First-principles data

[HSE06-D3(BJ)//r2SCAN+rVV10] otherwise clean AlAs(110), reaction C(CH3)3* → H* + CH2C(CH3)2(g) (β-hydride elimination; the group's β H atom goes to the Al atom that bore the alkyl) at two bonded surface atoms (Al-C(CH3)3 and bare As), 1.36 nm² cell (remark: not checked against measurements; a lower path may exist; the saddle covers only part of the step): activation barrier = 1.44 eV, reverse barrier (from the adsorbed products) = 0.57 eV
[r2SCAN on HSE06 geometries] HfZrO4 [Pc], La on Hf's site next to interstitial H, polar orthorhombic phase, Hf and Zr in alternate (001) planes, charge -1, spin 1/2, about C1 symmetry, nucleus: Zr with 7 O at 2.07 to 2.30 Å, with the most spin (remark: hardly checked against measurements for such a metal; this charge is never the stable one; the orbital term is left out, and may be large; the isotropic part lacks core polarization; in a test radical the isotropic part was over 25% off the all-electron value): axial ⁹¹Zr hyperfine coupling b (A∥ = a + 2b) = -14.6 MHz
[HSE06] tetragonal SrTiO3 [I4/mcm], Cd on Ti's site, charge -1, spin 1/2, about C1 symmetry, nucleus: O with 2 Ti at 1.89 to 2.06 Å and 2 Sr at 2.72 to 2.74 Å, 2.69 Å from the atom with the most spin (remark: this charge is never the stable one; some of the distortion may be the host's own): isotropic ¹⁷O hyperfine coupling a = -8.64 MHz, axial ¹⁷O hyperfine coupling b (A∥ = a + 2b) = -8.11 MHz, net spin on the atom (in its Voronoi cell) = 0.048 electrons, net s spin on the atom (in its PAW sphere) = 0.001 electrons, net p spin on the atom (in its PAW sphere) = 0.043 electrons
[PBEsol on r2SCAN+rVV10 geometries] Mo/o-HfO₂/Mo stack in short circuit ((001)-oriented Pca2_1 film, (110)-oriented metal), 8 cation planes thick, bcc Mo strained to fit the film, abrupt single-domain model, polarization counted from cubic fluorite, with 1 O added for each outermost cation at its top interface, polarized away from the top interface (remark: not checked against measurements): shift of the top interface's electron barrier from the stoichiometric interface's = 0.32 eV
[rev-vdW-DF2] TiO₂(101) (anatase, clean surface), ordered monolayer of the phosphonic acid C11H23O3P (R-PO(OH)2 → RPO3H* + H*, R = undec-10-enyl, H* on a surface anion), 3.45 molecules/nm², 2 per cell (remark: this kind of calculation missed its lab check; such tilts were far too large): mean tilt of the tails from the surface normal = 50.5 degrees
[r²SCAN] amorphous ternary oxide containing gallium and zinc in a mole ratio of 5 to 1, Ga atom (bonded to 4 O; to 5 O without the defect; 3.24 Å from the defect) at an O vacancy (charge +2; the missing O was bonded to 3 Ga and 1 Zn; nearest metals Zn at 2.3 Å, Ga at 2.4 Å, Ga at 2.5 Å, Ga at 2.6 Å and Ga at 3.2 Å) (remark: not checked against measurements; a learned potential made the glass; includes a lasting rearrangement of the glass; without the cell's charged background, about 0.2 eV higher per unit of positive charge; with the core hole its sign may differ): initial-state Ga 1s binding-energy shift (relative to its element's mean in the defect-free film) = 0.24 eV, initial-state Ga 1s binding-energy shift (relative to the same atom without the defect) = 0.18 eV
[G0W0@ωB97X-D3(BJ)//ωB97X-D3(BJ)] gaseous MoCl2Br, name: bromodichloromolybdenum (remark: not checked against measurements): binding energy of occupied level 13 (counted from the highest, with levels of like energy grouped) = 14.0 eV, binding energy of occupied level 14 (counted from the highest, with levels of like energy grouped) = 24.3 eV, binding energy of occupied level 15 (counted from the highest, with levels of like energy grouped) = 25.0 eV
[HISS] cubic Y2O3 [Ia-3], Zn on Y's site, on the Y site with 6 O neighbours at a mean 2.28 Å, net spin 0 μB at charge -1 and 1 μB at charge -2 (remark: it has rearranged away from the named sites; one charge is never the lowest (negative U); from an extrapolated curve; such values missed their lab check): relaxation energy (charge -2, from the geometry of charge -1) = 1.77 eV